| Crystal | Space group | System | experiment | Functional | Remark | Result |
|---|---|---|---|---|---|---|
| ZrSn2Se6 | P-31m | isolated sheet, N = 2 layers | - | HSE06+D3 | - | computed energy gap 1.07 eV |
| MgHfNi2Bi2 | I-42d | - | - | PET-OMat-S+D3(BJ) (machine-learned potential) | - | mean atomic volume 19.5 Å³/atom |
| BaScIrO6(11-20) surface | P312 | 5.3 Å thick layer | - | DFT-r2SCAN | - | electron affinity 5.19 eV |
| CeCu2Si2 | I4/mmm | - | band gap = 0 eV (a metal, no gap) | MS-PBEl | - | computed energy gap 0.00 eV |
| Bi5AsSb2Se4Te8 | Pm | - | - | HSE06+D3 | doubtful: the cells may differ in a second way, such as a distortion that only some of them made, so their differences needn't come from the stated change | energy of mixing ΔE_mix (reference states: Bi3SbSe2Te4 and As3SbSe2Te4, both in space group R3m) 9.048 meV per atom |
| GaAl6As7 | I-4m2 | neutral antisite Al on the As sublattice (site 1 of 4), 28-atom supercell | - | DFT-r2SCAN | doubtful: the moment doesn't fit the electron count, so bands are partly filled on this k-mesh | M_tot per cell 1 Bohr magnetons; max. atomic spin moment m_s 0.166 Bohr magnetons |
| CsNa2H2F(010) surface | Immm | 4.6 Å thick layer | - | DFT-HSE06 | - | computed energy gap 4.17 eV |
| TaMoS3Te | P2/m | sheet, 2 layers | - | MS0 | - | work function 5.86 eV |
| Hf4Ir3RhAs4 | P-43m | - | - | DFT-PBEsol | - | K_0 175 GPa |
| scheelite-type barium molybdate(VI) | - | - | optical gap = 4.47 eV (scheelite, powder, ball-milled 30 min at 850 rpm, crystallite size 27 nm, UV-Vis absorption) | GW (G0W0 from r2SCAN) | - | computed largest eigenvalue gap in the neighborhood of the Fermi level 6.630 eV; computed energy gap between occupied and unoccupied states 6.630 eV |
| YbHgSn(11-20) surface | P63mc | 9.6 Å thick layer | - | DFT-PBEsol | doubtful: the cells may differ in a second way, such as a distortion that only some of them made, so their differences needn't come from the stated change | work function 4.13 eV |
| Cs2OsCl5Br | I4mm | S substituting for Br, 1 in 4 | - | DFT-r2SCAN | - | M_tot per cell 9 Bohr magnetons; max. atomic spin moment m_s 1.454 Bohr magnetons |
| Y2ScRh3 | - | (010) film, about 14 Å thick ({110} on the underlying cubic axes), with Co for the outermost Rh | - | DFT-r2SCAN | - | work function 3.29 eV |
| Fe5NiAl6(010) surface | Cmmm | 12.1 Å thick layer | - | MS-PBEl | doubtful | work function 4.55 eV |
| ordered CdS0.2Te0.8 | I-4m2 | Cl incorporated on the S sublattice, site fraction 1/5 | - | DFT-HSE06 | - | computed largest eigenvalue gap in the neighborhood of the Fermi level 1.330 eV; computed energy gap between occupied and unoccupied states 0.000 eV |
| ScIrCoGa | F-43m | - | - | DFT-r2SCAN | - | elastic stiffness constant C44 105.6 GPa; ν_H 0.285; longitudinal wave velocity of the polycrystalline aggregate 5.366 km s⁻¹; shear sound speed (polycrystalline) 2.941 km s⁻¹; θ_D^el 403.9 K |
| ordered InP0.8As0.2(100) surface | I-4 | 9.3 Å thick layer | - | AM05 | doubtful: it includes the strain energy of another functional's geometry | surface energy per unit area 0.79 J/m2 |
| Ba2Au3Sn4Bi | P-4m2 | neutral Ba interstitial, 30-atom cell, from the pure elements | - | SG4 | doubtful: it includes the strain energy of another functional's geometry | formation energy 0.26 eV |
| Cs2RbGaF6 | Fm-3m | - | - | HISS | - | computed energy gap 9.49 eV |
| SnGe4Si7 | P3m1 | neutral Si vacancy defect (site 2 of 7), 36-atom supercell | - | PBE0 | doubtful: the moment doesn't fit the electron count, so bands are partly filled on this k-mesh | computed energy gap between occupied and unoccupied states 0.000 eV; M_tot per cell 1 Bohr magnetons; max. atomic spin moment m_s 0.142 Bohr magnetons |
| zirconium(IV) selenide | P63mc | isolated sheet, 1 layer thick | - | rev-vdW-DF2 | - | effective mass of electrons 0.36 m₀ |
| ScAuGa | P63/mmc | neutral antisite Au on the Ga sublattice, 36-atom supercell | - | BEEF-vdW | - | electronic density of states near the Fermi level (within about 0.4 eV) 0.576 states/eV per atom |
| HfIn7Bi8 | Imm2 | intermediate pair | - | vdW-DF-cx | - | electronic density of states near the Fermi level (within about 0.4 eV) 0.446 states/eV per atom |
| ScRu2CoGa4 | R-3m | (11-20) surface, 8.5 Å film | - | DFT-PBEsol | - | surface energy per unit area 1.61 J/m2 |